the gas-phase protolysis TiH(CH3)Cp2 + H2 → TiH2Cp2 + CH4 by ωB97X-D3(BJ) → new Ti–H bond length in the first product 1.68 Å, Mayer bond order (MBO) of the newly formed Ti–H bond in the first product 0.88, q_Ti (Hirshfeld, product 1) 0.23 e, length of the newly formed H–C bond in the second product 1.10 Å, MBO(H–C) for the new bond in the second product 1.00